First-principles data

[optPBE-vdW] Sr2Ga2Ge (C2/m), (010) surface, 8.4 Å film (remark: doubtful: it includes the strain energy of another functional's geometry): specific surface energy = 0.75 J m⁻²